## W3Zn [No. 223]
r2SCAN results
total EPC strength λ: 0.459
electron mean free path at 300 K: 4.623 nm